Q: What does rev-vdW-DF2 give for half-Heusler SnNiTi [F-43m] (+1.5% equibiaxial strain in (001))?
A: The lowest optical phonon frequency at Γ (imaginary shown as negative) is 203.1 1/cm.

Task: estimate the PET-OMat-S (machine-learned potential) result for In2AlAs2Sb [P3m1].
Answer: mean atomic volume 29.6 Å³/atom